DFT results

SnZr4Se5Te5 in P3m1, substitutional P on the Se site (PSe) (site 5 of 5), 1 out of 20
functional: r²SCAN+D3(BJ)
DOS within ~0.4 eV of EF: 0.212 states/eV per atom

Co3Hf2Sc2 in R-3m, substitutional Zr on the Sc site (ZrSc), 1 out of 8
functional: HSE06
DOS within ~0.4 eV of EF: 0.270 states/eV per atom

ZnSc2 in Pnma
functional: PBEsol
DOS within ~0.4 eV of EF: 0.866 states/eV per atom

AgAu4Ba2Si3 in P-4m2, neutral Ag on the Au site (AgAu) (site 2 of 3), simulation box of 30 atoms
functional: TM
DOS within ~0.4 eV of EF: 0.417 states/eV per atom

Al4La3Ge2 in C2/m, substitutional Sn on the Ge site (SnGe), 1 out of 6
functional: r²SCAN+SOC
DOS within ~0.4 eV of EF: 0.356 states/eV per atom

Al2Mo4WTa in R-3m, neutral Al vacancy (VAl), simulation box of 32 atoms
functional: OFR2
DOS within ~0.4 eV of EF: 0.640 states/eV per atom

Ti3HfC3N in R3m
functional: LDA
DOS within ~0.4 eV of EF: 0.198 states/eV per atom

Pd2CaGeSi in P4/nmm, neutral Ge on the Pd site (GePd) (4-fold site), simulation box of 40 atoms
functional: HSE06
DOS within ~0.4 eV of EF: 0.334 states/eV per atom

Ni2PdGe4 in R-3m, substitutional Pt on the Ni site (PtNi), 1 out of 8
functional: HSE12s
DOS within ~0.4 eV of EF: 0.271 states/eV per atom

Ti3NbRu3Co in Amm2, Mn substituting for Co, 1 in 4
functional: r2SCAN
DOS within ~0.4 eV of EF: 0.418 states/eV per atom
spin polarisation of the electronic states near the Fermi level: 29.18 %
net magnetic moment of the simulation cell (spin only): 4.891 μ_B
max. atomic spin moment ms: 1.626 μ_B

Zn8Ir4Ca in I4/mmm, neutral Zn vacancy (VZn) (next to 4 Ir and 6 Zn), simulation box of 26 atoms
functional: PBEsol
DOS within ~0.4 eV of EF: 0.432 states/eV per atom

TiNb2Mo3 in P4/mmm, Ta substituting for Nb, 1 in 8
functional: BEEF-vdW
DOS within ~0.4 eV of EF: 1.096 states/eV per atom

Ni2PdB in Cmcm
functional: AM05
DOS within ~0.4 eV of EF: 0.729 states/eV per atom

NiAg5Au2In16 in I222
functional: PBEsol
DOS within ~0.4 eV of EF: 0.377 states/eV per atom
enthalpy of mixing ΔH_mix from the Ibam end members Ag3AuIn8 and Ni3AuIn8: 6.999 meV per atom

TaW4Mo3 in Pmmm, Re substituting for Mo (site 1 of 2), 1 in 12
functional: r2SCAN
DOS within ~0.4 eV of EF: 0.425 states/eV per atom

Sn3Ir2Ti3 in P-62m
functional: rev-vdW-DF2
DOS within ~0.4 eV of EF: 0.735 states/eV per atom